crystal & system & theory & remark & result \\
\hline
perovskite SrTiO$_{3}$ with 2 substitutional Al_Ti and 1 V_O in 4 formula units & lowest arrangement found, stress-free, space group P4/mmm, pseudocubic axes a ≤ b ≤ c, single domain at 0 K and fixed strain & r2SCAN+rVV10 with PBEsol's Born charges and ε∞ & this method missed its lab check; omits the quantum motion that keeps real SrTiO3 non-polar & mean static permittivity 43.8; static permittivity along a 30.3; static permittivity along b 30.3; static permittivity along c 70.9 \\
Sc-doped tetragonal (P42/nmc) HfO$_{2}$ with Sc on 6.25% of cation sites and compensating vacancies on 1.56% of O sites & polar-phase (001) in-plane lattice, ε$_{∥}$ = 0%, this phase in its lowest-energy epitaxial orientation, single quasirandom Hf$_{30}$Sc$_{2}$O$_{63}$ supercell & LDA & the same calculation in r2SCAN+rVV10 missed its lab check; the tetragonal cell is distorted, and is tetragonal only on average & mean static permittivity (at fixed strain) 28.0; static permittivity normal to the film (at fixed strain, with its fourfold axis in the film's plane) 32.3; lowest principal static permittivity (at fixed strain) 20.1; middle principal static permittivity (at fixed strain) 31.5; highest principal static permittivity (at fixed strain) 32.5 \\
perovskite SrTiO3 with 1 Hf for Ti in 8 formula units & stress-free, space group R3, pseudocubic axes a ≤ b ≤ c, single domain at 0 K and fixed strain & PBEsol & the same calculation in r2SCAN+rVV10 missed its lab check; the cell is polar, so this may be a frozen ferroelectric's response; omits the quantum motion that keeps real SrTiO3 non-polar & mean static permittivity 93.6; static permittivity along a 93.6; static permittivity along b 93.6; static permittivity along c 93.6 \\
polar orthorhombic (Pca2_1) Hf$_{0.5}$Zr$_{0.5}$O$_{2}$, Mg on 3.12% of cation sites, compensating O vacancies on 1.56% of O sites, uncompensated O vacancies on 3.12% of O sites & fully relaxed Zr$_{16}$Hf$_{15}$MgO$_{61}$ supercell, one special quasi-random structure & PBEsol & not checked against measurements & mean static permittivity (at fixed strain) 25.4; mean optical permittivity 5.65; static permittivity along the long axis a (at fixed strain) 21.9; static permittivity along b (at fixed strain) 27.4; static permittivity along the polar axis c (at fixed strain) 27.0 \\
Ca$_{2}$HfO$_{4}$ (Ruddlesden-Popper) & (001) film at +2% biaxial strain, space group Pbca, the ideal Ruddlesden-Popper cell's axes a ≤ b, single domain at 0 K and fixed strain & r2SCAN+rVV10 with PBEsol's Born charges and ε∞ & not checked against measurements & mean static permittivity 19.6; static permittivity normal to the film 12.8; static permittivity along a 23.0; static permittivity along b 23.0; static permittivity along c 12.8 \\
Lu-doped m-HfO$_{2}$ (P21/c), 18.8 cat% Lu, with 4.69% compensating O vacancies & fully relaxed Hf$_{26}$Lu$_{6}$O$_{61}$ supercell, one special quasi-random structure & HSE06 & - & mean static permittivity (at fixed strain) 16.0; lowest principal static permittivity (at fixed strain) 14.3; middle principal static permittivity (at fixed strain) 16.5; highest principal static permittivity (at fixed strain) 17.3 \\
Ruddlesden-Popper Sr3Ti2O7 with 2 K for Sr and 2 Ta for Ti in 2 formula units & lowest arrangement found, stress-free, space group C2, the ideal Ruddlesden-Popper cell's axes a ≤ b, single domain at 0 K and fixed strain & r2SCAN+rVV10 with PBEsol's Born charges and ε∞ & this method missed its lab check & mean static permittivity 59.8; static permittivity along a 82.0; static permittivity along b 82.5; static permittivity along c 14.8 \\
Sc/Nb co-doped tetragonal Hf$_{0.5}$Zr$_{0.5}$O$_{2}$ (P42/nmc) with 12.5% Sc and 12.5% Nb on the cation sites & fully relaxed Hf$_{12}$Zr$_{12}$Sc$_{4}$Nb$_{4}$O$_{64}$ supercell, one special quasi-random structure & r2SCAN & the same calculation in r2SCAN+rVV10 missed its lab check & mean static permittivity (at fixed strain) 49.0; lowest principal static permittivity (at fixed strain) 19.3; middle principal static permittivity (at fixed strain) 49.9; highest principal static permittivity (at fixed strain) 77.9 \\
Y/P co-doped tetragonal Hf$_{0.5}$Zr$_{0.5}$O$_{2}$ (P42/nmc) with 9.38% Y and 9.38% P on the cation sites & fully relaxed Hf$_{13}$Zr$_{13}$Y$_{3}$P$_{3}$O$_{64}$ supercell, one special quasi-random structure & r2SCAN & the same calculation in r2SCAN+rVV10 missed its lab check; the tetragonal cell is distorted, and is tetragonal only on average & mean static permittivity (at fixed strain) 34.2; lowest principal static permittivity (at fixed strain) 24.2; middle principal static permittivity (at fixed strain) 30.9; highest principal static permittivity (at fixed strain) 47.6 \\
8-formula-unit CaTiO$_{3}$ perovskite supercell with 4 Y substituted for Ca and 4 Al for Ti & constant-strain, single-domain values at 0 K for one stress-free quasirandom P1 structure, pseudocubic axes ordered a ≤ b ≤ c & r2SCAN+rVV10 with PBEsol's Born charges and ε∞ & this method missed its lab check; the perovskite cell's tilts and polarity may come from its cation order; the cell is polar, so this may be a frozen ferroelectric's response; r2SCAN+rVV10 overestimates undoped CaTiO3's permittivity & mean static permittivity 33.6; static permittivity along a 36.2; static permittivity along b 34.0; static permittivity along c 30.7 \\
Ruddlesden-Popper Sr2TiO4 & (001) film clamped to the lattice of LaNiO3, space group I4/mmm, the ideal Ruddlesden-Popper cell's axes a ≤ b, single domain at 0 K and fixed strain & r2SCAN+rVV10 with PBEsol's Born charges and ε∞ & this method missed its lab check & mean static permittivity 36.0; static permittivity normal to the film 21.5; static permittivity along a 43.3; static permittivity along b 43.3; static permittivity along c 21.5 \\
polar Pca2₁ phase of HfO$_{2}$ with 6.25 cat.% Y and compensating vacancies on 1.56% of O sites & (111) film, +1% epitaxial strain, one Hf$_{30}$Y$_{2}$O$_{63}$ SQS supercell & LDA & not checked against measurements & mean static permittivity (at fixed strain) 22.2; static permittivity normal to the film (at fixed strain) 21.5; mean optical permittivity 5.08; static permittivity along the long axis a (at fixed strain) 19.5; static permittivity along b (at fixed strain) 24.0; static permittivity along the polar axis c (at fixed strain) 23.2 \\
P42/nmc-phase HfO$_{2}$ with 6.25% Y and 6.25% Sc cation substitution, compensated by vacancies on 3.12% of the O sites & fully relaxed Hf$_{28}$Y$_{2}$Sc$_{2}$O$_{62}$ supercell, one special quasi-random structure & PBEsol & the same calculation in r2SCAN+rVV10 missed its lab check; the tetragonal cell is distorted, and is tetragonal only on average & mean static permittivity (at fixed strain) 27.5; lowest principal static permittivity (at fixed strain) 23.2; middle principal static permittivity (at fixed strain) 28.2; highest principal static permittivity (at fixed strain) 31.0 \\
Zn-doped tetragonal (P42/nmc) Hf$_{0.5}$Zr$_{0.5}$O$_{2}$ with Zn on 3.12% of cation sites and compensating vacancies on 1.56% of O sites & fully relaxed Zr$_{16}$Hf$_{15}$ZnO$_{63}$ supercell, one special quasi-random structure & r2SCAN & the same calculation in r2SCAN+rVV10 missed its lab check; functionals disagree widely & mean static permittivity (at fixed strain) 71.4; lowest principal static permittivity (at fixed strain) 19.2; middle principal static permittivity (at fixed strain) 74.6; highest principal static permittivity (at fixed strain) 120.4 \\
polar Pca2₁ phase of HfO$_{2}$ with 6.25 cat.% Er and compensating vacancies on 1.56% of O sites & (001) film, 0% epitaxial strain, one Hf$_{30}$Er$_{2}$O$_{63}$ SQS supercell & r2SCAN & not checked against measurements & mean static permittivity (at fixed strain) 21.6; static permittivity normal to the film (at fixed strain) 22.6; mean optical permittivity 4.65; static permittivity along the long axis a (at fixed strain) 19.1; static permittivity along b (at fixed strain) 23.1; static permittivity along the polar axis c (at fixed strain) 22.6 \\
monoclinic ZrO$_{2}$ (P21/c) alloyed with Sc and V at 6.25% and 6.25% of the metal sites, respectively & fully relaxed Zr$_{28}$Sc$_{2}$V$_{2}$O$_{64}$ supercell, one special quasi-random structure & HSE06 & - & mean static permittivity (at fixed strain) 21.1; lowest principal static permittivity (at fixed strain) 16.3; middle principal static permittivity (at fixed strain) 22.1; highest principal static permittivity (at fixed strain) 24.9 \\